Within LAK, Zr₂InN MAX phase (r2SCAN structure) is found to have a G/A (ballistic) across (0001) of 0.411 ×10¹⁵ S/m², a G/A (ballistic) across (10-10) of 0.411 ×10¹⁵ S/m², a G/A (ballistic) across (11-20) of 0.407 ×10¹⁵ S/m² and a G/A (ballistic) across (10-11) of 0.421 ×10¹⁵ S/m².
the aqueous cleavage of the Ge-H bond of Ge(GeH3)2(OH)-H (a cluster model of germanium) by OH⁻ (3 further explicit waters, etchant at 1 mol/L, an alternative to the lowest path found, associative path) was studied in PBE0-D3(BJ)/SMD//B3LYP-D4 (remark: this method missed its lab check; ωB97M-V's barriers for Ge and SiGe are far above those from measured etch rates), where its effective activation Gibbs energy at 25 °C (maximum rise above the lowest preceding minimum, reactants included) equals 103.2 kJ/mol.